DFT results

Q: What does HSE06 on r2SCAN geometries give for an In atom (bonded to 5 O; 3.30 Å from the defect) at interstitial H (charge -1; as a hydroxyl; nearest metals Zn at 2.5 Å, In at 2.7 Å, In at 2.7 Å, Zn at 3.1 Å and In at 3.3 Å) in low-density amorphous InGaZnO4 (5.24 g/cm³) (remark: such values missed their lab check, which had only other elements; a learned potential made the glass; it may ionize in a larger cell; metals trap two of the electrons, and in HSE06 such forms are almost never as stable as charge +1; includes a lasting rearrangement of the glass)?
A: The quadrupole coupling C_Q of ¹¹⁵In is 301 MHz.

Q: What does HSE06 on r2SCAN geometries give for an In atom (neighbours O at 2.13, 2.19, 2.20, 2.24 and 2.26 Å; H at 1.89 Å; nearest metal Ga at 3.23 Å; 1.89 Å from the defect) at an O vacancy holding two H (charge +2; as one H on metal and a hydroxyl; the missing O was bonded to 2 In, 1 Ga and 1 Zn; nearest metals In at 2.1 Å, Zn at 2.2 Å, In at 2.2 Å, Ga at 2.4 Å and Ga at 3.7 Å) in amorphous In-Ga-Zn-O (In:Ga:Zn = 10:1:1) (remark: such values missed their lab check, which had only other elements; a learned potential made the glass)?
A: The quadrupole coupling C_Q of ¹¹⁵In is 138 MHz and the field-gradient asymmetry η is 0.55.

Q: What does LAK on r2SCAN geometries give for an In atom (neighbours O at 2.13, 2.17, 2.18, 2.19, 2.25 and 2.26 Å; nearest metal In at 2.99 Å; 2.72 Å from the defect) at interstitial H (charge +1; as a hydroxyl; nearest metals Zn at 2.5 Å, Zn at 2.6 Å, In at 2.7 Å, In at 2.8 Å and Ga at 2.9 Å) in amorphous In-Ga-Zn-O (In:Ga:Zn = 1:1:2) (remark: such values missed their lab check, which had only other elements; a learned potential made the glass; includes a lasting rearrangement of the glass)?
A: The quadrupole coupling C_Q of ¹¹⁵In is 137 MHz and the field-gradient asymmetry η is 0.72.

Q: What does LAK on r2SCAN geometries give for an In atom (bonded to 6 O; 3.90 Å from the defect) at an O vacancy holding one H (charge -1; as H on metal; the missing O was bonded to 1 In, 1 Ga and 2 Zn; nearest metals Ga at 1.5 Å, Zn at 1.9 Å, Zn at 2.6 Å, In at 2.7 Å and Ga at 3.6 Å) in amorphous In-Ga-Zn-O (In:Ga:Zn = 1:3:2) (remark: such values missed their lab check, which had only other elements; a learned potential made the glass; it may ionize in a larger cell; metals trap two of the electrons, and in HSE06 such forms are almost never as stable as charge +1)?
A: The quadrupole coupling C_Q of ¹¹⁵In is 250 MHz.

Q: What does LAK on r2SCAN geometries give for an In atom (bonded to 6 O; 3.82 Å from the defect) at interstitial H (charge -1; as a hydroxyl; nearest metals In at 2.4 Å, In at 2.5 Å, In at 2.6 Å, In at 2.8 Å and In at 3.1 Å) in In2O3 with an amorphous structure (remark: such values missed their lab check, which had only other elements; a learned potential made the glass; the structure isn't a minimum in HSE06; metals trap two of the electrons, and in HSE06 such forms are almost never as stable as charge +1; includes a lasting rearrangement of the glass)?
A: The quadrupole coupling C_Q of ¹¹⁵In is 173 MHz.

Task: estimate the LAK on r2SCAN geometries result for an In atom (bonded to 5 O; to 6 O without the defect; 2.74 Å from the defect) at an O vacancy holding two H (charge 0; as two H on metals; the missing O was bonded to 4 In and 1 Zn; nearest metals Zn at 1.7 Å, In at 2.4 Å, In at 2.6 Å, In at 2.7 Å and In at 2.7 Å) in a-InZnO (In:Zn = 5:1) (remark: such values missed their lab check, which had only other elements; a learned potential made the glass).
Answer: quadrupole coupling C_Q of ¹¹⁵In 240 MHz

Task: estimate the DFT-r2SCAN result for an In atom (bonded to 5 O; 3.35 Å from the defect) at interstitial H (charge -1; as a hydroxyl; nearest metals In at 2.3 Å, Zn at 2.4 Å, In at 2.6 Å, In at 2.7 Å and In at 3.4 Å) in amorphous In-Ga-Zn-O (In:Ga:Zn = 4:1:1) (remark: such values missed their lab check, which had only other elements; a learned potential made the glass; it may ionize in a larger cell; metals trap two of the electrons, and in HSE06 such forms are almost never as stable as charge +1; includes a lasting rearrangement of the glass).
Answer: quadrupole coupling C_Q of ¹¹⁵In 434 MHz and field-gradient asymmetry η 0.18

Q: What does DFT-r2SCAN give for an In atom (bonded to 5 O at 2.03 to 2.40 Å) in a-InZnO (In:Zn = 1:1) (pristine, quenched model 2) (remark: such values missed their lab check, which had only other elements; a learned potential made the glass)?
A: The quadrupole coupling C_Q of ¹¹⁵In is 230 MHz and the field-gradient asymmetry η is 0.28.

Q: What does DFT-r2SCAN give for an In atom (bonded to 6 O; 3.68 Å from the defect) at an O vacancy (charge +2; the missing O was bonded to 2 In and 2 Zn; nearest metals Zn at 2.2 Å, Zn at 2.4 Å, In at 2.5 Å, In at 2.7 Å and Ga at 2.9 Å) in amorphous In-Ga-Zn-O (In:Ga:Zn = 2:1:1) (remark: such values missed their lab check, which had only other elements; a learned potential made the glass; includes a lasting rearrangement of the glass; the sign means little, as η is near 1)?
A: The quadrupole coupling C_Q of ¹¹⁵In is -138 MHz and the field-gradient asymmetry η is 0.97.

Q: What does HSE06 on r2SCAN geometries give for an In atom (bonded to 6 O; 2.65 Å from the defect) at an O vacancy holding one H (charge -1; as H on metal; the missing O was bonded to 1 In, 1 Ga and 1 Zn; nearest metals Ga at 1.4 Å, In at 1.8 Å, Zn at 2.2 Å, In at 3.2 Å and Zn at 3.3 Å) in amorphous In-Ga-Zn oxide (In:Ga:Zn = 4:2:3) (remark: such values missed their lab check, which had only other elements; a learned potential made the glass; it may ionize in a larger cell; metals trap two of the electrons, and in HSE06 such forms are almost never as stable as charge +1)?
A: The quadrupole coupling C_Q of ¹¹⁵In is -142 MHz.

Q: What does DFT-r2SCAN give for an In atom (bonded to 5 O at 2.07 to 2.31 Å) in a-InGaO (In:Ga = 1:1) (pristine, quenched model 3) (remark: such values missed their lab check, which had only other elements; a learned potential made the glass; the sign means little, as η is near 1)?
A: The quadrupole coupling C_Q of ¹¹⁵In is 318 MHz and the field-gradient asymmetry η is 0.94.

Task: estimate the HSE06 on r2SCAN geometries result for an In atom (bonded to 6 O; 3.36 Å from the defect) at interstitial H (charge -1; as a hydroxyl; nearest metals Zn at 2.3 Å, In at 2.5 Å, Ga at 2.6 Å, In at 2.8 Å and In at 3.4 Å) in amorphous In-Ga-Zn-O (In:Ga:Zn = 3:2:1) (remark: such values missed their lab check, which had only other elements; a learned potential made the glass; it may ionize in a larger cell; metals trap two of the electrons, and in HSE06 such forms are almost never as stable as charge +1).
Answer: quadrupole coupling C_Q of ¹¹⁵In 68 MHz

Task: estimate the DFT-r2SCAN result for an In atom (bonded to 5 O; 3.73 Å from the defect) at an O vacancy holding one H (charge -1; as H on metal; the missing O was bonded to 3 In and 1 Ga; nearest metals Ga at 1.6 Å, In at 2.2 Å, In at 2.4 Å, In at 2.5 Å and Ga at 3.4 Å) in amorphous In-Ga-Zn-O (In:Ga:Zn = 2:1:2) (remark: such values missed their lab check, which had only other elements; a learned potential made the glass; it may ionize in a larger cell; metals trap two of the electrons, and in HSE06 such forms are almost never as stable as charge +1; includes a lasting rearrangement of the glass).
Answer: quadrupole coupling C_Q of ¹¹⁵In 196 MHz and field-gradient asymmetry η 0.72

Task: estimate the DFT-r2SCAN result for an In atom (bonded to 5 O; 4.00 Å from the defect) at an O vacancy holding one H (charge -1; as H on metal; the missing O was bonded to 1 In, 1 Ga and 1 Zn; nearest metals Ga at 1.8 Å, Zn at 2.1 Å, In at 2.7 Å, In at 3.0 Å and Zn at 3.0 Å) in amorphous In-Ga-Zn oxide (In:Ga:Zn = 5:1:6) (remark: such values missed their lab check, which had only other elements; a learned potential made the glass; it may ionize in a larger cell; metals trap two of the electrons, and in HSE06 such forms are almost never as stable as charge +1; includes a lasting rearrangement of the glass).
Answer: quadrupole coupling C_Q of ¹¹⁵In 298 MHz and field-gradient asymmetry η 0.87

Task: estimate the DFT-r2SCAN result for an In atom (bonded to 5 O; 3.58 Å from the defect) at an O vacancy (charge +2; the missing O was bonded to 1 In and 2 Ga; nearest metals Ga at 2.1 Å, In at 2.3 Å, Ga at 2.8 Å, In at 3.4 Å and Ga at 3.4 Å) in a-InGaO (In:Ga = 3:1) (remark: such values missed their lab check, which had only other elements; a learned potential made the glass; includes a lasting rearrangement of the glass).
Answer: quadrupole coupling C_Q of ¹¹⁵In -326 MHz and field-gradient asymmetry η 0.68

Q: What does LAK on r2SCAN geometries give for an In atom (bonded to 6 O; 2.60 Å from the defect) at interstitial H (charge +1; as a hydroxyl; nearest metals In at 2.3 Å, In at 2.5 Å, In at 2.6 Å, Ga at 2.6 Å and In at 3.2 Å) in amorphous In-Ga-Zn-O (In:Ga:Zn = 5:1:3) (remark: such values missed their lab check, which had only other elements; a learned potential made the glass; the sign means little, as η is near 1)?
A: The quadrupole coupling C_Q of ¹¹⁵In is 107 MHz.